{"formula": "NdNiC₂", "sg": "Amm2", "xc": "DFT (r2SCAN)", "Nd 5d projected DOS at the Fermi level (states/eV per Nd atom)": 0.69, "Ni 3d projected DOS at the Fermi level (states/eV per Ni atom)": 0.37, "C 2p projected DOS at the Fermi level (states/eV per C atom)": 0.18}